H2S/c-TaN(100), clean surface, distorted, molecular adsorbate, areal density 0.65 nm⁻² by r2SCAN+rVV10 (remark: the thin slab distorts; the surface is metastable, as it has a lower form; at best metastable, as a reacted form is lower in r2SCAN+rVV10) -> shortest S_ads–Ta_surf bond distance 2.63 Å, largest change in d(S–H) from the free to the adsorbed molecule 0.013 Å